DFT results

PbGe8C7 (P3m1); rev-vdW-DF2 (remark: doubtful: the cells may differ in a second way, such as a distortion that only some of them made, so their differences needn't come from the stated change); volume 14.7 Å³/atom
Ga₄S₂Se₃Te (Pm, #6); LDA; calculated band gap 0.00 eV
AlCu₄Zn (C2/m, #12); HSE06; formation energy -0.15 eV/atom
Ti4Ru2Fe4Ir2Zn3Ga (Fmm2); r2SCAN (remark: doubtful); density of states within about 0.4 eV of the Fermi level 0.663 states/eV per atom; spin polarisation near the Fermi level -42.54 %; largest spin moment on one atom 2.418 μB
Co₄N₁₂OP₆ (I4̄3m, #217); r2SCAN (remark: not the ground state); calculated band gap 1.56 eV
Ba₄BiNiO₈ (Cmmm, #65); PBEsol; formation energy -2.09 eV/atom
C₂H₁₀N₂Se₅ (P2₁2₁2, #18); HSE06+D3(BJ); electron effective mass 1.33 m_e
K₂O₅Sn₂ (C2/m, #12); LDA; calculated smallest direct gap 1.312 eV
Mn6Fe3Co2Ni (Cm), Cm order with 33% unlike pairs; HSE06; density of states within about 0.4 eV of the Fermi level 0.810 states/eV per atom
RuTa₇ (I4/mmm, #139); PBEsol+DMFT; largest lasting moment of a d shell in the paramagnet 0.057 μB; largest instantaneous moment of a d shell 1.524 μB; mass enhancement of the quasiparticles 1.009
KLiO₂Zn (C2/m, #12); PBEsol; volume 12.6 Å³/atom
FeMn₅Ni₈Pt₂ (P1̄, #2); r2SCAN; density of states within about 0.4 eV of the Fermi level 0.529 states/eV per atom; spin polarisation near the Fermi level -39.97 %; largest spin moment on one atom 3.794 μB
Pd5Si2 (C2/c), at 2 GPa; r2SCAN; calculated band gap 0.00 eV
uranium dialuminide (UAl₂) (Fd3̄m, #227); PET-OMat-S (machine-learned potential) (remark: without LO-TO splitting); highest zone-center phonon 423 cm-1
Co₂Fe₂Ga₂NiRh (P4̄m2, #115); r2SCAN; density of states within about 0.2 eV of the Fermi level 0.338 states/eV per atom; spin polarisation near the Fermi level -12.57 %; shear modulus (Hill average) 89.81 GPa; Young's modulus (Hill average) 233.0 GPa; elastic constant C11 344.3 GPa; elastic constant C12 71.10 GPa
CuGa₄Ni₅ (P4/mmm, #123), (001) plane strained biaxially by -2.4%; LDA; density of states within about 0.2 eV of the Fermi level 0.468 states/eV per atom